Computed values

formula & theory & remark & thermochemical threshold energy at 0 K [eV] \\
\hline
gas-phase dissociative electron attachment e⁻ + WF5(NEtMe) → WF4(NEtMe) + F⁻ & ωB97M-V//ωB97X-D3(BJ) & not checked against measurements & 1.02 \\
gas-phase dissociative ionization e⁻ + SiMeF3 → SiF3 + CH3⁺ + 2 e⁻ & PBE0-D3(BJ)//ωB97X-D3(BJ) & not checked against measurements & 14.21 \\
the gas-phase dissociative electron attachment e⁻ + Ru(C6H6) → Ru⁻ + C6H6 & CCSD(T)//ωB97X-D3(BJ) & not checked against measurements; some of this molecule's thresholds have a large triples correction; an atom's spin-orbit lowering may be too small & 1.02 \\
the gas-phase dissociative ionization e⁻ + GaCl2(NH3) → GaCl2 + NH3⁺ + 2 e⁻ & r2SCAN-D4//ωB97X-D3(BJ) & not checked against measurements & 10.90 \\
gas-phase dissociative electron attachment e⁻ + GaMe(OAc) → Ga(OAc)⁻ + CH3 & r2SCAN-D4//ωB97X-D3(BJ) & not checked against measurements & 0.95 \\
gas-phase dissociative ionization e⁻ + SnMe3(SiH3) → SnMe3 + SiH3⁺ + 2 e⁻ & B2GP-PLYP-D3(BJ)//ωB97X-D3(BJ) & not checked against measurements & 10.90 \\
reaction PbF$_{3}$(g) + e⁻ → PbF$_{2}$(g) + F⁻(g) & PBE0-D3(BJ)//ωB97X-D3(BJ) & not checked against measurements & -1.75 \\
the gas-phase dissociative ionization e⁻ + IrCl3 → IrCl2 + Cl⁺ + 2 e⁻ & PBE0-D3(BJ)//ωB97X-D3(BJ) & not checked against measurements & 15.54 \\